Calculated properties

Task: estimate the PBEsol result for wurtzite ZnO (space group P63mc) (+0.5% uniaxial strain along [11-20]).
Answer: min. optical phonon freq. at Γ (imag. as negative) 94.73 cm^-1

Task: estimate the PBEsol result for ordered Ge$_{0.5}$Si$_{0.5}$O$_{2}$ (space group C2, monoclinic) (+4.5% uniaxial strain along [001]) (remark: doubtful).
Answer: directionally averaged hole effective mass (harmonic mean) 3.475 m0